Simulation summary

DFT (LDA) gives ordered Sc₀.₄In₀.₄Al₀.₂N (R3m) (+2.4% biaxial strain in the (0001) plane) a calculated bandgap energy of 0.95 eV.
DFT-PBEsol gives ordered Ge₁.₅Si₁.₅N₄ (C2) (-3% uniaxial strain along [001]) a V/N of 10.3 Å³ per atom.
DFT-PBEsol gives Ti2CSn MAX phase (P63/mmc) (+1.6% biaxial strain in the (0001) plane) a V/N of 14.9 Å³ per atom.
DFT-PBE predicts that B2 CuPd has a Fermi velocity averaged over the Fermi surface of 3.813 10⁵ m/s, a direction-averaged Drude plasma frequency of 5.680 eV and an orientation-averaged ρλ product of 9.785 10⁻¹⁶ Ω m².
PBE+D3(BJ) gives Sb2PClI2 (Pmc21) (on the lattice of Sb2AsClI2) (remark: doubtful) a CBM effective mass of 0.50 mₑ.
HSE06@PBE predicts that B₂AsSb (P3m1) has a calculated smallest direct gap of 1.686 eV.
GFN1-xTB (tight binding) predicts that In5GaP6 (P3m1) (+0.75% uniaxial strain along [0001]) has a strain-induced change in total energy of 0.386 meV atom⁻¹ and a uniaxial normal stress (compression negative) of 0.683 GPa.
DFT-PBEsol gives ordered Mg₀.₃₇₅Cd₀.₁₂₅Zn₀.₅O (Pm) (+1% uniaxial strain along [001]) a V/N of 12.4 Å³ per atom.
DFT-PBEsol predicts that ordered Nb₀.₅Ta₀.₅TiC₂ (Pmmm) (at 16 GPa) has a mean density of states in a window of roughly ±0.2 eV centred on E_F of 0.361 states/eV per atom.
PET-OMAD-S (machine-learned potential) predicts that Mg3Zn2CdS3Se3 (P31m) (+2.4% uniaxial strain along [0001], other dimensions held) has a strain-induced change in total energy of 3.550 meV atom⁻¹ and a uniaxial normal stress (compression negative) of 2.048 GPa.
r2SCAN+D3(BJ) predicts that Rb5CuSe3 (P-62m) has a CBM effective mass of 0.29 mₑ.
DFT-PBEsol predicts that ordered Cd₀.₇₅Hg₀.₂₅S₀.₂₅Te₀.₇₅ (Pm) (+0.5% biaxial strain in the (100) plane) has a d_max from S to its first coordination shell of 2.651 angstrom and an out-of-plane strain ε_⊥ for the (100) orientation of -0.392 %.
SevenNet-0 (machine-learned potential) gives ordered Hf₀.₅Ti₀.₅O₂ (I4̄m2) (at 10 GPa) a V/N of 12.3 Å³ per atom.
WC gives the hafnium zirconium titanium nitride HfZrTiN₃ (P3m1) a mean density of states in a window of roughly ±0.2 eV centred on E_F of 0.351 states/eV per atom.
DFT (LDA) gives Ag2Ga (P-62m) (at 1.5 GPa) a V/N of 15.7 Å³ per atom.
GFN1-xTB (tight binding) predicts that a sheet of Mo2SSe3 (+2% uniaxial strain in its plane, at right angles to a shortest lattice vector) has a calculated bandgap energy of 1.16 eV.